When the reaction Ni(CO)4* → Ni(CO)3* + CO* on Al/Ni-terminated NiAl(110) precovered with 3.2 CH3 per nm² (slab cell with a surface area of 0.94 nm²) is calculated with r2SCAN+rVV10//rev-vdW-DF2 (remark: the same calculation in rev-vdW-DF2 missed its lab check on clean surfaces' barriers; it may split as it lands), the activation energy from the adsorbed reactant is 0.13 eV.